Simulation summary

Compound  Space group  System  Theory  Result
CaV2As2  P-3m1, #164  biaxially strained by -0.75% in the (0001) plane  LDA  electronic DOS in a window of about ±0.2 eV centered on the Fermi energy 0.444 states/eV per atom; strain-induced change in total energy 1.306 meV/atom; avg. in-plane stress (+ = tension) -1.594 GPa
PtPd2Ni  Pmm2, #25  -  optB88-vdW  electronic DOS in a window of about ±0.2 eV centered on the Fermi energy 1.575 states/eV per atom; average electron speed at the Fermi level 2.485 10⁵ m/s; degree of spin polarisation around EF -46.25 %; highest spin moment of any atom 0.847 μB